First-principles data

We ran PBEsol on r²SCAN geometries on a recoiling Mg atom in MgO (Fm-3m) (bonded to 6 O, 184-atom cell at 0 K, kicked about 3° off [111], 52° from pointing at a bonded neighbour, on a line that passes 0.2 Å from the O atom 3.6 Å ahead, one trajectory after a recoil of 67.5 eV) (remark: not checked against measurements) and found that its max. PE over trajectory frames (perfect lattice taken as zero) is 43.89 eV.
When a freestanding 1.29 nm (100) film of nickel monoaluminide (#221) (9 atomic layers, Al-terminated on both sides, ordered F adlayer of 6.1 atoms/nm² on the top surface) is calculated with r2SCAN meta-GGA (remark: this method missed its lab check on elements' work functions), the electron work function W, mean of the top and bottom sides is 4.94 eV.
We ran detailed balance with unit sticking on rev-vdW-DF2 on SiH3F on Mo(110) (remark: this method missed its lab check on binding energies) and found that its log10 of the desorption rate constant in s⁻¹ at 200 °C is -9.9, its log10 of the desorption rate constant in s⁻¹ at 300 °C is -5.3 and its log10 of the desorption rate constant in s⁻¹ at 400 °C is -2.1.
We ran B2GP-PLYP-D3(BJ)//ωB97X-D3(BJ) on the gas-phase dissociative electron attachment e⁻ + MgMeCl → MgCl⁻ + CH3 (remark: not checked against measurements) and found that its 0 K thermochemical limit for the reaction is 1.16 eV.
When MgPt5As (#123) (geometry optimized at the r²SCAN level) is calculated with r2SCAN meta-GGA, the Fermi velocity averaged over the Fermi surface is 6.28 ×10⁵ m/s.
We ran r²SCAN+rVV10 on the reaction Si-N + HF → Si-F + H-N of one molecule with one Si-N bond in non-crystalline SiCN hydrogenated to 39 at.% H (cell formula Si36N22C28H54) (at one 1.77 Å bond picked as typical, with the attacked Si bonded to 1 N and 3 C, and the leaving N to 3 Si at angles of 113° and 119° to the bond, before the molecule comes) (remark: the glass is a bond-switching model) and found that its q_Bader(attacked Si) is 2.87 e and its AIM charge on the departing nitrogen atom is -2.33 e.
When the reaction [C2F3O2]* + HfCl4 → Cl* + [C2F3O2]HfCl3 at a full inhibitor layer of CF3COOH (bound by CF3COOH + NH2* → C2O2F3* + NH3; 3.4 per nm²), less one molecule per cell, on amorphous Si3N4, surface groups: 4.3 NH2/nm² + 4.3 NH/nm² (simulation cell cross-section 1.16 nm²) is calculated with r²SCAN+rVV10 (remark: not checked against measurements; its edge-sharing tetrahedra may be unusually reactive; one patch of a glass that a learned potential made; the slab has a lower form), the transition-state energy relative to the separated reactants is 0.97 eV, the activation barrier from the adsorbed state is 2.00 eV, the reaction energy with the products still adsorbed, referenced to the separated reactants is 0.10 eV and the energy of the separated products relative to the separated reactants is 0.39 eV.
When a surface Co atom (bonded to 7 Si, and to Al of the adsorbate; 0.6 Å below the adsorbate-free surface's top heavy atom; one of 3 alike) beside reacted AlEt3 (split into C2H5Al (on Co and Si) and 2 × C2H5 (on Si)) on clean CoSi2(111) with the surface stacking sequence Si/Co/Si (areal coverage of 0.91 per square nanometer) is calculated with PBEsol ΔSCF on r²SCAN+rVV10 geometries (remark: its lab check passed, but had no case like this; other products may be lower), the E_B(Co 2p3/2) − E_B(substrate Co 2p3/2) is -0.31 eV.
When the reaction MoCp2H2 → MoH(C5H5)2* + H* (MoCp2H2 = bis(cyclopentadienyl)dihydridomolybdenum) on clean Ru(0001) surface (simulation cell cross-section 1.01 nm²) is calculated with r²SCAN+rVV10 (remark: this method missed its lab check on barriers; a higher saddle may lie on the way; a lower path may exist; a structure isn't fully relaxed), the transition-state energy relative to the separated reactants is -2.48 eV.
We ran ωB97M-V//ωB97X-D3(BJ) on the electron-attachment-induced cleavage of vapor-phase SiOBr into neutral SiO and the atomic bromine anion (remark: not checked against measurements) and found that its 0 K thermochemical limit for the reaction is -2.19 eV.
We ran collision-limit rate theory on r²SCAN-D4//ωB97X-D3(BJ) on the gas-phase ligand exchange AlF3 + BH3 → AlHF2 + BH2F (remark: not checked against measurements; no saddle was found, and the real rate may be far lower) and found that its log10 of the upper-bound bimolecular rate constant in cm³/(molecule·s) at 100 °C (high-pressure limit) is -10.6, its log10 of the upper-bound bimolecular rate constant in cm³/(molecule·s) at 200 °C (high-pressure limit) is -10.1, its log10 of the upper-bound bimolecular rate constant in cm³/(molecule·s) at 300 °C (high-pressure limit) is -9.8 and its log10 of the upper-bound bimolecular rate constant in cm³/(molecule·s) at 400 °C (high-pressure limit) is -9.6.
When tetragonal (P42/nmc) Hf0.5Zr0.5O2 with Sr on 3.12% of the cation sites and compensating vacancies on 1.56% of the O sites (clamped to the polar phase's (111) plane at -2% biaxial strain, in its own lowest orientation, one quasi-random Zr16Hf15SrO63 cell) is calculated with DFT-LDA (remark: not checked against measurements; the tetragonal cell is distorted, and is tetragonal only on average), the shortest lattice parameter of the pseudocubic cell is 5.048 Å, the median of the three pseudocubic lattice parameters is 5.061 Å and the longest edge of the pseudocubic cell is 5.071 Å.
When the gas-phase dissociative electron attachment e⁻ + CF2=CFCH=CH2 → CH2CHCFCF + F⁻ (parent molecule: 1,1,2-trifluoro-1,3-butadiene) is calculated with CCSD(T)//ωB97X-D3(BJ) (remark: not checked against measurements), the 0 K thermochemical limit for the reaction is 2.13 eV.
We ran r²SCAN+rVV10 on one HF molecule in organosilicate glass (SiCOH) with two methyl groups to three Si (modelled as Si27C18O45H54) (at one cell's bottleneck, centred 1.94 Å from the nearest atom of the undisturbed glass, closest contact H to O 2.08 Å) (remark: not checked against measurements; the glass is a bond-switching model; one of the path's saddles is unconfirmed, so the barrier may be too low; a lower path may be missing) and found that its E_TS − E_gas for permeation (TS: highest point of the easiest path through the glass, gas: free-gas reference state) is -0.21 eV, its diffusion barrier (highest point on the lowest-barrier path through the glass, relative to the lowest-energy site) is 0.36 eV and its permeation-barrier zero-point correction ΔE_ZPE is 0.04 eV.
When rock salt AlN with Gd on 25% of the cation sites (stress-free, one quasi-random Al36Gd12N48 cell) is calculated with r²SCAN+rVV10 (remark: this method missed its lab check), the relative energy with respect to the wurtzite phase is 399.8 meV per formula unit.
We ran r²SCAN molecular dynamics on one impact of a neutral 25 eV He atom on bare W(100) (incident along the normal, on a line that passes 1.65 Å from W at the top and 1.80 Å from W at the top, slab at 0 K) (remark: not checked against measurements; one trajectory, not a mean) and found that its kinetic energy of the scattered He is 22.16 eV, its fraction of incident energy retained by the reflected He is 88.6 %, its angle of emergence of the backscattered He from the normal is 39 ° and its total scattering angle of reflected He with respect to the incident beam direction is 141 °.